Computed values

With r²SCAN, we obtain for an O atom (bonded to 2 In and 1 Ga; 2.86 Å from the defect) at interstitial H (charge +1; as a hydroxyl; nearest metals Zn at 2.5 Å, Ga at 2.5 Å, In at 2.6 Å, In at 3.4 Å and In at 3.4 Å) in InGaZnO4 with an amorphous structure (remark: not checked against measurements; a learned potential made the glass; without the cell's charged background, about 0.2 eV higher per unit of positive charge; with the core hole its sign may differ) a ΔEB(O 1s, initial state) with respect to the pristine-film O average of -0.23 eV and an initial-state O 1s core-level binding energy shift relative to the same atom in the defect-free structure of 0.08 eV. Calculations on an O atom (bonded to 2 In and 2 Zn; 3.02 Å from the defect) at an O vacancy holding two H (charge 0; as two H on metals; the missing O was bonded to 3 In; nearest metals In at 2.0 Å, In at 2.3 Å, In at 2.8 Å, Zn at 3.5 Å and Zn at 3.6 Å) in amorphous oxide of In and Zn in the atomic ratio 1:5 with r²SCAN (remark: not checked against measurements; a learned potential made the glass; with the core hole its sign may differ) yield a ΔEB(O 1s, initial state) with respect to the pristine-film O average of 0.09 eV and an initial-state O 1s core-level binding energy shift relative to the same atom in the defect-free structure of 0.06 eV.